Simulation summary

formula & symmetry & case & functional & result \\
\hline
wurtzite CdS & P63mc & Ta on Cd's site & DD-RSH-CAM & Ta–S nearest-neighbour bond length for charge +3 2.29 angstrom; Ta off-site displacement, q = +3 0.02 angstrom; Ta–S nearest-neighbour bond length for charge +2 2.35 angstrom; Ta off-site displacement, q = +2 0.03 angstrom \\
3R-MoS2 & R3m & interstitial Ta & DFT-HSE06 & Ta–S nearest-neighbour bond length for charge +3 2.42 angstrom; Ta–S nearest-neighbour bond length for charge +2 2.41 angstrom; Ta–S nearest-neighbour bond length for charge +1 2.37 angstrom; Ta–S nearest-neighbour bond length for charge 0 2.36 angstrom \\